* F₅InZr (Imm2): DFT (PBEsol) lowest optical phonon at the zone centre (negative if imaginary) 28.28 cm⁻¹, mean electronic relative permittivity 2.528, long-wavelength refractive index (mean over directions) 1.590
* AlHPRb (P6₃mc), +1.5% (0001) biaxial strain: DFT (PBEsol) lowest optical phonon at the zone centre (negative if imaginary) 62.42 cm⁻¹
* Ba2IrO4 (I4/mmm), +1% biaxial strain in the (110) plane: DFT (r2SCAN) lowest optical phonon at the zone centre (negative if imaginary) 90.67 cm⁻¹
* AgAsHgO₄ (I-4): DFT (PBEsol) lowest optical phonon at the zone centre (negative if imaginary) -31.59 cm⁻¹
* MgN₄SiY₂ (I-42m): DFT (r2SCAN) lowest optical phonon at the zone centre (negative if imaginary) 170.1 cm⁻¹, mean electronic relative permittivity 5.572, long-wavelength refractive index (mean over directions) 2.361, birefringence (extraordinary less ordinary index) 0.069
* BaRuTe (P-6m2): PET-OMat-S (machine-learned potential) lowest optical phonon at the zone centre (negative if imaginary) 54.99 cm⁻¹
* CoV₅ (P4/mmm): DFT (PBEsol) lowest optical phonon at the zone centre (negative if imaginary) 98.31 cm⁻¹
* Al₄PtSi (R-3m): DFT (PBEsol) lowest optical phonon at the zone centre (negative if imaginary) 96.38 cm⁻¹, resistivity from phonons at 300 K (in the basal plane) 11.70 μΩ cm, resistivity from phonons at 300 K (along c) 27.52 μΩ cm, electron-phonon coupling constant λ 0.469, electrons' mean free path at 300 K 9.601 nm
* Al₃PtRhRu (Amm2): DFT (r2SCAN) lowest optical phonon at the zone centre (negative if imaginary) 112.0 cm⁻¹
* ScRh2NiB (P4/mmm): hybrid DFT (HSE06) lowest optical phonon at the zone centre (negative if imaginary) 124.6 cm⁻¹
* BiLaZr (P4/nmm): DFT (r2SCAN) lowest optical phonon at the zone centre (negative if imaginary) 61.07 cm⁻¹
* AlGa₅PSb₅ (P3m1): PET-OMat-S (machine-learned potential) lowest optical phonon at the zone centre (negative if imaginary) 28.35 cm⁻¹, mean lattice thermal conductivity at 300 K 12.02 W/(m K), lattice thermal conductivity across the c axis at 300 K 13.27 W/(m K), lattice thermal conductivity along the c axis at 300 K 9.511 W/(m K), mean lattice thermal conductivity at 300 K with a single isotope of each element 12.19 W/(m K)